Computed values

LaZrOs4 [P-3m1], (0001) surface by GGA-PBE => E_vac − EF 2.43 eV
ThRuB2 [#62], (1 0 1) surface plane by GGA-PBE => E_vac − EF 2.66 eV